Within HSE06 hybrid DFT, PtRh4Ti5 in P4/mmm is found to have an atomic volume of 15 Å^3/atom.